## clean W(110), tetrakis(dimethylamido)hafnium adsorbed on a full inhibitor layer of (3-aminopropyl)triethoxysilane (bound by APTES → SiC7H18NO2* + C2H5O*; 1.3 per nm²), less one molecule per cell,, at a gas pressure of 10 Pa, in a 1.48 nm² simulation cell
transition-state theory on rev-vdW-DF2//r²SCAN+rVV10 results
remark: not checked against measurements; the inhibitors move aside, over an unknown barrier; with estimated vibrations
log10 θ_mol,eq (fractional, non-reactive) at 250 °C: -0.1

## Si-CH3-terminated amorphous SiO2 (4.1 groups per nm²), reaction Hf(NEtMe)4 → Hf(NEtMe)3* + NEtMe* (opening one of the surface's Si-O bonds; Hf(NEtMe)4 = tetrakis(ethylmethylamido)hafnium), supercell area of 1.45 nm²
HSE06-D3(BJ)//r²SCAN+rVV10 results
remark: not checked against measurements; may include the release of crowding strain; one patch of a glass that a learned potential made; the slab may have a lower form
reaction energy from the separated reactants to the adsorbed products, with the surface annealed: -0.65 eV